Computed values

## Zn4SeS3 (R3m), nitrogen on the sulfur site, site 3a at 0 0 0.56, in the growth that favours it most
r2SCAN with HSE06 band edges results
formation energy with Fermi level in mid gap: 1.41 eV

## MgCuP (Pnma), P vacancy, in the growth that favours it most
r2SCAN with HSE06 band edges results
formation energy with Fermi level in mid gap: 2.31 eV

## ZnAl2Se4 (I-4), Al vacancy, site 2b at 0 0 0.5, in the growth that favours it most
r2SCAN with HSE06 band edges results
formation energy with Fermi level in mid gap: 2.10 eV

## anti-CdCl2-type Cs2O, thulium on the cesium site, in the growth that favours it most
r2SCAN+rVV10 with HSE06 band edges results
remark: further charges may be stable
formation energy with Fermi level in mid gap: 0.60 eV

## SrTeSe2 (Pm), selenium-site vacancy, site 2c at -0.01 0.25 0.65, in the growth that favours it most
r2SCAN+rVV10 with HSE06 band edges results
remark: further charges may be stable
formation energy with Fermi level in mid gap: 1.14 eV

## AcBi3S6 (P21/m), interstitial S, in the growth that favours it most
r2SCAN+rVV10 with HSE06 band edges results
remark: further charges may be stable
formation energy with Fermi level in mid gap: 1.22 eV

## Cs3AsS4 (Pnma), barium on the cesium site, site 8d at 0.04 0.54 0.3, in the growth that favours it most
r2SCAN+rVV10 with HSE06 band edges results
remark: further charges may be stable
formation energy with Fermi level in mid gap: 0.34 eV

## HgAg2GeS4 (Pc), antimony on the germanium site, in the growth that favours it most
r2SCAN with HSE06 band edges results
remark: further charges may be stable
formation energy with Fermi level in mid gap: 0.40 eV

## Cd2MgTe3 (Cc), cadmium on the magnesium site, in the growth that favours it most
r2SCAN+rVV10 with HSE06 band edges results
formation energy with Fermi level in mid gap: -0.02 eV

## PdNa2O2 (Immm), chlorine on the oxygen site, in the growth that favours it most
r2SCAN with HSE06 band edges results
remark: further charges may be stable
formation energy with Fermi level in mid gap: 3.02 eV

## Lu2O4 (C2/m), nitrogen on the oxygen site, site 4i at 0.4 0 0.55, in equilibrium with the phases into which the crystal would decompose
r2SCAN with HSE06 band edges results
formation energy with Fermi level in mid gap: 3.99 eV

## chalcopyrite ZnSiP2 (I-42d), phosphorus on the silicon site, in the growth that favours it most
r2SCAN with HSE06 band edges results
formation energy with Fermi level in mid gap: 0.65 eV